First-principles data

Sc3Ru2IrAl3 (space group P-62m), (10-10)-oriented surface, film 5.9 angstroms in thickness | N12 | WF: 3.4 eV
Sr2Au3Al6 (space group P-62m), (10-10)-oriented surface, film 13.7 angstroms in thickness | HSE | WF: 3.1 eV
Co3PtPd2 (space group C2/m), (100)-oriented surface, film 21.9 angstroms in thickness | GGA-PBEsol | WF: 4.9 eV
CaAu2GaAl (space group I-4m2), (100)-oriented surface, film 4.1 angstroms in thickness | AM05 | WF: 3.4 eV
Sc2ZrN3, (001) film, about 10 Å thick ({110} on the underlying cubic axes), with Y for the outermost Sc | GGA-PBEsol | WF: 2.8 eV
blue gold (AuIn2), (311)-oriented surface, film 5.9 angstroms in thickness | r²SCAN | WF: 4.2 eV
Mo3InS3 (space group P6_3/m), (0001)-oriented surface, film 6.6 angstroms in thickness | r2SCAN+SOC | WF: 4.5 eV
Mg3Au2Ag2 (space group R-3m), (0001) surface, 6.7 Å film | DFT-LDA | WF: 3.9 eV
VOF (space group Pnma), (100)-oriented surface, film 10.5 angstroms in thickness | GGA-PBEsol | WF: 4.3 eV
CaLa2P (space group R-3m), (11-20) surface, 4.0 Å film | r²SCAN | WF: 2.4 eV
SrPdIn (space group Pnma), (001) surface, 12.7 Å film | vdW-DF-cx | WF: 1.9 eV
Cu8In (space group I4/mmm), (100)-oriented surface, film 7.8 angstroms in thickness | HSE | WF: 4.4 eV
Al2B3As3Sb2 (space group Imm2), (010)-oriented surface, film 3.7 angstroms in thickness | r²SCAN (remark: doubtful: the cells may differ in a second way, such as a distortion that only some of them made, so their differences needn't come from the stated change) | WF: 4.9 eV
ScSb5Se6Te3, P substituting for Te (site 3 of 3) in a sheet, 1 in 9 | GGA-PBEsol (remark: doubtful) | WF: 4.9 eV
MgZnGa (space group P-6m2), (11-20)-oriented surface, film 8.7 angstroms in thickness | GGA-PBEsol | WF: 4.2 eV
MgScNi, (001) slab, ca. 8 Å thick, in the ordered crystal's own setting, outermost Mg sites occupied by In | r²SCAN | WF: 3.7 eV
Y5Te (space group P4/mmm), (110)-oriented surface, film 13.4 angstroms in thickness | GGA-PBEsol | WF: 3.0 eV
CeRuSn (space group C2/m), (001)-oriented surface, film 9.6 angstroms in thickness | GGA-PBEsol | WF: 4.2 eV
Ti3Zn2O (space group P4_132), (001)-oriented surface, film 6.7 angstroms in thickness | GGA-PBEsol | WF: 3.7 eV
Sc2HfPd3Ge3 (space group Amm2), (010)-oriented surface, film 5.8 angstroms in thickness | r²SCAN | WF: 3.5 eV
Pd8Cu (space group I4/mmm), (110) surface, 11.5 Å film | GGA-PBEsol | WF: 5.2 eV
Ta5Nb2 (space group I4/mmm), (101)-oriented surface, film 9.7 angstroms in thickness | HSE | WF: 3.7 eV
YAsS (space group Pnma), (010)-oriented surface, film 9.4 angstroms in thickness | HSE | WF: 4.7 eV
CaNiCN (space group P4/nmm), (100)-oriented surface, film 5.1 angstroms in thickness | TM | WF: 3.1 eV
CePd2In (space group P6_3/mmc), (10-10)-oriented surface, film 8.0 angstroms in thickness | HSE12s (remark: doubtful) | WF: 3.4 eV
ZnIn2S4 (space group R3m), 2D sheet, 2-layer slab | rev-vdW-DF2 (remark: doubtful) | WF: 4.0 eV
LaPd4Sn2 (space group P42/mnm), (001) surface, 10.6 Å film | HISS | WF: 4.1 eV
MnS2 (space group R-3m), 2D sheet, 2-layer slab | DFT-LDA | WF: 5.9 eV
Zr2TiAu (space group P4/mmm), (110) surface, 8.8 Å film | BEEF-vdW | WF: 4.0 eV
Ba2Pb (space group Pnma), (001)-oriented surface, film 5.3 angstroms in thickness | SG4 | WF: 1.8 eV
Pt2SSe3, Sb substituting for Se (site 5 of 6) in a sheet, doped with 8.33% antimony | HSE (remark: doubtful) | WF: 6.1 eV
TaWN (space group P3m1), (11-20)-oriented surface, film 4.6 angstroms in thickness | r²SCAN | WF: 3.7 eV